r²SCAN+U predicts that a neutral Ni vacancy in Li2Ni3SnO8 in C2/m has a net magnetic moment of the vacancy supercell relative to the pristine supercell of -4 μB. HSE predicts that Na2 O3 V1 in Pnma has a calculated smallest direct gap of 3.67 eV. r²SCAN+rVV10 predicts that a (001) slab of scheelite HfGeO<sub>4</sub> has a semi-local DFT electron affinity (EA) of 3.10 eV and a semilocal ionization energy of 8.09 eV. r²SCAN gives ZrPtSn in F-43m a net magnetization of 0.00 μ_B/atom.